DFT results

DFT (r2SCAN) run on orthorhombic Hf₂Zr₂Al₃ (Cmmm), neutral zirconium-site vacancy, 28 atoms/cell finished: average nearest-neighbor outward relaxation at the defect site = 0.023 Å, max. displacement of host atoms = 0.096 Å
r²SCAN+rVV10 run on W2SSeTe2 (P3m1), neutral W vacancy (next to 3 S and 3 Se), 24-atom cell finished: average nearest-neighbor outward relaxation at the defect site = 0.053 Å, max. displacement of host atoms = 0.144 Å
hybrid DFT (HSE06) run on rhombohedral Pb₈Se₅Te₃ (R3̄m), neutral selenium-site vacancy (site 3 of 3), 48 atoms/cell finished: average nearest-neighbor outward relaxation at the defect site = -0.091 Å, max. displacement of host atoms = 0.121 Å
DFT (r2SCAN) run on tetragonal Zr₅Ag (P4/mmm), neutral zirconium on the silver site, 24 atoms/cell finished: average nearest-neighbor outward relaxation at the defect site = 0.013 Å, max. displacement of host atoms = 0.040 Å
DFT (r2SCAN) run on portlandite CaH₂O₂, neutral hydrogen-site vacancy, 70 atoms/cell finished: average nearest-neighbor outward relaxation at the defect site = 0.036 Å, max. displacement of host atoms = 0.196 Å
DFT (r2SCAN) run on tetragonal La₈Sb₅Te (I4̄), neutral lanthanum-site vacancy (site 1 of 2), 28 atoms/cell finished: average nearest-neighbor outward relaxation at the defect site = -0.018 Å, max. displacement of host atoms = 0.354 Å
r²SCAN+D3(BJ) run on trigonal Hf₂TaS₃Se₃ (P3m1), neutral selenium-site vacancy (site 3 of 3), 36 atoms/cell finished: average nearest-neighbor outward relaxation at the defect site = -0.011 Å, max. displacement of host atoms = 0.032 Å
DFT (r2SCAN) run on LaCoN3 (P-1), neutral Co vacancy, 30-atom cell finished: average nearest-neighbor outward relaxation at the defect site = 0.102 Å, max. displacement of host atoms = 0.699 Å
DFT (r2SCAN) run on monoclinic Al₇P₅As₂ (Cm), neutral phosphorus on the aluminum site (site 2 of 7), 42 atoms/cell finished: average nearest-neighbor outward relaxation at the defect site = 0.063 Å, max. displacement of host atoms = 0.094 Å
DFT (r2SCAN) run on PdPtSn (P31m), neutral Sn vacancy (next to 3 Pd and 6 Pt), 27-atom cell finished: average nearest-neighbor outward relaxation at the defect site = -0.168 Å, max. displacement of host atoms = 0.570 Å
r²SCAN+D3(BJ) run on HfNbTe4 (P-3m1), neutral Nb vacancy, 24-atom cell finished: average nearest-neighbor outward relaxation at the defect site = -0.069 Å, max. displacement of host atoms = 0.094 Å
DFT (r2SCAN) run on Rh4Zn3Sb (I4/mmm), neutral Zn-on-Sb antisite, 32-atom cell finished: average nearest-neighbor outward relaxation at the defect site = -0.011 Å, max. displacement of host atoms = 0.089 Å